{"formula": "Bi₁.₅Au₀.₅Se₃", "sg": "No. 166", "case": "statistically disordered mixed crystal", "xc": "r2SCAN+rVV10", "remark": "Its Au was calculated without spin, though such an ion may have a moment. In our three tests the state with spin was the lower, so these values may be a wrong state's", "enthalpy of formation [eV/atom]": -0.3}
{"formula": "La3Ni3RhGe4", "sg": "Immm", "case": "random alloy", "xc": "r²SCAN", "enthalpy of formation [eV/atom]": -0.8}
{"formula": "Ba₂YInTe₅", "sg": "No. 36", "xc": "r2SCAN+rVV10", "enthalpy of formation [eV/atom]": -1.6}
{"formula": "SnS₀.₆₂₅Te₀.₃₇₅", "sg": "No. 62", "case": "statistically disordered mixed crystal", "xc": "r2SCAN+rVV10", "enthalpy of formation [eV/atom]": -0.4}
{"formula": "BaSc₂Si₃O₁₀", "sg": "No. 11", "xc": "r²SCAN", "enthalpy of formation [eV/atom]": -3.4}
{"formula": "BaMnC", "sg": "No. 129", "xc": "r2SCAN+rVV10", "enthalpy of formation [eV/atom]": 0.0}
{"formula": "SnV₂O₇", "sg": "No. 205", "xc": "r²SCAN", "enthalpy of formation [eV/atom]": -2.3}
{"formula": "ErTmGeI₂", "sg": "No. 160", "xc": "r2SCAN+rVV10", "enthalpy of formation [eV/atom]": -1.4}
{"formula": "ε-Bi₂O₃", "xc": "r²SCAN", "enthalpy of formation [eV/atom]": -1.3, "experiment": "Bi2O3 (P21/c): formation enthalpy = -577 kJ/mol (298 K)"}
{"formula": "Ti₄NbC₄", "sg": "No. 87", "xc": "r²SCAN", "enthalpy of formation [eV/atom]": -0.9}
{"formula": "Sb₁.₈₇₅Y₀.₁₂₅S₃", "sg": "No. 62", "case": "statistically disordered mixed crystal", "xc": "r2SCAN+rVV10", "enthalpy of formation [eV/atom]": -0.4}
{"formula": "Ti₀.₅Mn₀.₅B₂", "sg": "No. 191", "case": "statistically disordered mixed crystal", "xc": "r²SCAN", "enthalpy of formation [eV/atom]": -0.7}
{"formula": "Te₂O₅", "sg": "No. 4", "xc": "r²SCAN", "enthalpy of formation [eV/atom]": -1.0}
{"formula": "PuPS4", "sg": "P-1", "xc": "r2SCAN+rVV10", "enthalpy of formation [eV/atom]": -1.1}
{"formula": "Ti₂Ga₀.₇₅Sn₀.₂₅C", "sg": "No. 194", "case": "statistically disordered mixed crystal", "xc": "r²SCAN", "enthalpy of formation [eV/atom]": -0.9}
{"formula": "La2MgRh0.75Ti0.25O6", "sg": "P21/c", "case": "random alloy", "xc": "r²SCAN", "enthalpy of formation [eV/atom]": -3.0}
{"formula": "Sr₄Ir₀.₇₅Rh₀.₂₅O₆", "sg": "No. 167", "case": "statistically disordered mixed crystal", "xc": "r²SCAN", "enthalpy of formation [eV/atom]": -2.5}
{"formula": "YAt₃", "sg": "No. 12", "xc": "r2SCAN+rVV10", "enthalpy of formation [eV/atom]": -1.3}
{"formula": "BiSb₃Te₆", "sg": "No. 11", "xc": "r2SCAN+rVV10", "enthalpy of formation [eV/atom]": -0.1}
{"formula": "La₃Ta₀.₂Sb₀.₈O₇", "sg": "No. 63", "case": "statistically disordered mixed crystal", "xc": "r²SCAN", "enthalpy of formation [eV/atom]": -3.3}
{"formula": "RuAl₀.₂₃₃Ga₀.₇₆₇", "sg": "No. 221", "case": "statistically disordered mixed crystal", "xc": "r²SCAN", "enthalpy of formation [eV/atom]": -0.4}
{"formula": "ZnV3O8", "sg": "Iba2", "xc": "r2SCAN+U", "enthalpy of formation [eV/atom]": -2.3}
{"formula": "Sr₂RhNbO₆", "sg": "No. 148", "xc": "r²SCAN", "enthalpy of formation [eV/atom]": -2.7}
{"formula": "In₀.₉₃₈Mo₀.₀₆₂P", "sg": "No. 216", "case": "statistically disordered mixed crystal", "xc": "r2SCAN+rVV10", "enthalpy of formation [eV/atom]": -0.3}